## gaseous bis(1-dimethylamino-2-propoxo)nickel (Ni(dmap)2), C atom (bonded to 2 H, N and C; one of 2 alike), free molecule
r2SCAN+rVV10 results
minimum C–H bond length: 1.09 Å
largest bond length d(C–H): 1.10 Å
length of the C–N bond: 1.49 Å
interatomic distance between bonded C atoms: 1.52 Å

## TiSi2 [Fddd], antisite disorder, long-range order parameter 0.74, where 1 is ordered and 0 random, atoms at rest, averaged over directions
LDA + Kubo-Greenwood on PBEsol geometries results
remark: not checked against measurements
residual (zero-temperature) resistivity: 156 micro-ohm cm

## the gas-phase reaction ZrCl4(SMe2) → ZrCl4 + Me2S
r2SCAN-D4//PBE0-D3(BJ) results
remark: not checked against measurements
enthalpy of bond dissociation at 298 K: 72.0 kJ/mol

## hydroxylated m-HfO2(-111) (2.3 terminal OH nm⁻², 2.3 bridging OH nm⁻²), reaction O-H* + SiMe3(NC4H8) → O-SiMe3* + pyrrolidine (first ligand exchange), surface supercell of 1.31 nm²
RPBE//r2SCAN+rVV10 results
remark: not checked against measurements
energy of adsorption before reaction, with negative values for bound states: 0.83 eV
reaction energy from separated reactants to separated products: -0.41 eV
reaction energy to the adsorbed product state, referenced to the separated reactants, before desorption: 0.23 eV
energy needed to release the adsorbed product into the gas phase: -0.64 eV

## β-Si3N4(0001) with 6.0 OH and 6.0 NH per nm², reaction O-H* + MoCl5 → O-MoCl4* + HCl at a full inhibitor layer of (dimethylamino)trimethylsilane (bound by SiMe3(NMe2) + H* → SiC3H9* + C2H7N; 2.0 per nm²), 1.50 nm² cell
r2SCAN+rVV10 results
remark: not checked against measurements; from a constrained structure, not a true saddle; the slab has a lower form
transition-state energy relative to the separated reactants: 1.41 eV
activation barrier from the adsorbed state: 1.85 eV
transition-state energy difference between the inhibited and uninhibited surfaces (inhibited − uninhibited, each at its best site): 1.36 eV

## c-Si (Fd-3m) containing 1.5×10²¹ Te atoms per cm³ on lattice sites (3.12 at.%), neutral dopants in a periodic supercell, undoped r2SCAN lattice parameters, without SOC
HSE06 on r2SCAN geometries results
remark: not checked against measurements
Fermi energy measured from the bottom of the conduction band for rigid filling of the undoped host bands with as many electrons: 0.536 eV
N(EF) of the undoped host with rigid bands filled to the same electron concentration: 9.8e+21 per eV per cm³

## Cu + SiCl4 product channel of the gas-phase CuCl + SiCl3 reaction
PW6B95-D3(BJ)//ωB97X-D3(BJ) results
remark: the same calculation in ωB97M-V missed its lab check on activation energies
enthalpic barrier at 298 K from infinitely separated reactants along the doublet reaction path: -68.8 kJ/mol

## gas-phase dissociative electron attachment e⁻ + RhCp(CO)(OH2) → Rh(CO)(OH2)⁻ + Cp
B2GP-PLYP-D3(BJ)//ωB97X-D3(BJ) results
remark: not checked against measurements
thermochemical onset at 0 K: 1.58 eV

## adsorbed HCHO on the Mo–Si-terminated t-MoSi2(110) surface (t = tetragonal)
rev-vdW-DF2 results
zero-point energy change on adsorption (ΔZPE): 0.08 eV
net Bader charge of the adsorbate: -1.45 e
ΔWF on adsorption, 1.25 nm² per adsorbate: -0.14 eV
highest-frequency harmonic mode of the adsorbate: 2960 cm⁻¹

## clean Co(0001), Cl atom (bonded to 3 Co of the surface; one of 2 alike) of reacted SiCl4 (split into Cl2Si (on Co) and 2 × Cl (on Co)), coverage = 1.19/nm2
PBEsol ΔSCF on r2SCAN+rVV10 geometries results
remark: its lab check passed, but had no case like this; other products may be lower
Cl 2p3/2 BE (vs. EF, one-point calibration to experiment): 198.70 eV

## added Ru atom in organosilicate glass (SiCOH), methyl-to-silicon ratio 2:3, charge state +1, averaged over cells
DFT (r2SCAN) results
remark: the glass is a bond-switching model
Bader net charge qB of Ru at the initial site of the migration path: 0.78 e
total spin magnetic moment at the initial NEB endpoint: 3 μ_B
d_min(Ru–X), X = any atom, migration initial state: 2.24 Å
E_strain(IS) of the amorphous host, migration: 0.46 eV

## a-Al2O3 with an OH site density of 7.2 sites/nm², reaction O-H* + AlMe3 → O-AlMe2* + CH4 (AlMe3 = trimethylaluminium) at a full inhibitor layer of (dimethylamino)trimethylsilane (bound by SiMe3(NMe2) + H* → SiC3H9* + C2H7N; 2.7 per nm²), at a gas pressure of 10 Pa, in a 1.11 nm² simulation cell
transition-state theory on r2SCAN+rVV10 results
remark: not checked against measurements; one patch of a glass that a learned potential made; the slab has a lower form; with estimated vibrations
decadic logarithm of the rate constant for release of the gaseous product from the surface in s⁻¹ at 250 °C: 12.6
log10 of the reactive uptake coefficient at 250 °C: -3.6

## freestanding ZrO2 membrane with (-101) faces and 8 cation layers, derived from the monoclinic P21/c polymorph, 1 O_ads (peroxide)/35 Å² on each face
r2SCAN+rVV10 results
remark: not checked against measurements
mean cation–anion bond length in cation layer 1 (numbered from the higher-vacuum-level side): 2.096 Å
mean cation–anion bond length in cation layer 2 (numbered from the higher-vacuum-level side): 2.143 Å
mean cation–anion bond length in cation layer 3 (numbered from the higher-vacuum-level side): 2.145 Å
mean cation–anion bond length in cation layer 4 (numbered from the higher-vacuum-level side): 2.143 Å
mean cation–anion bond length in cation layer 5 (numbered from the higher-vacuum-level side): 2.144 Å
mean cation–anion bond length in cation layer 6 (numbered from the higher-vacuum-level side): 2.146 Å

## C [Fd-3m], Ce on C's site, charge +2, no free-carrier scattering, 1e20 defects/cm³, 300 K, relaxation-time approximation
HSE06 (partly with r2SCAN force constants) + T-matrix and Boltzmann transport results
remark: the same calculation in r2SCAN missed its lab check on dopants that give free carriers; from a small supercell, whose images affect the defect strongly
cut-off frequency below which phonon modes account for 50% of the lattice heat conduction: 12 THz
cutoff phonon mean free path for 50% accumulation of κ_lat: 110 nm

## structurally distorted (100)-oriented cubic TaN with a bare surface, C atom (bonded to 2 C and O, and to Ta of the surface) of intact adsorbed acetylacetone (enol), coverage = 0.65/nm2
RPBE ΔSCF on r2SCAN+rVV10 geometries results
remark: its lab check passed, but had no case like this; the thin slab distorts; the surface is metastable, as it has a lower form; the slab is probably too thin, so it may be 0.4 eV off; at best metastable, as a reacted form is lower
C 1s BE (vs. EF, one-point calibration to experiment): 285.72 eV

## V_Ru on the Al/Ru-terminated (110) surface of Os2Al3-type Ru2Al3, surface reconstruction not considered
DFT (r2SCAN) results
remark: this method missed its lab check on pure metals' adatoms; uses lower magnetic states in which it wasn't relaxed; this ideal face wouldn't be stable in equilibrium
Em∥, migration barrier in the [-110] direction: 1.88 eV
activation energy for diffusion along [-110] (formation + migration), stoichiometric crystal at 300 °C: 2.35 eV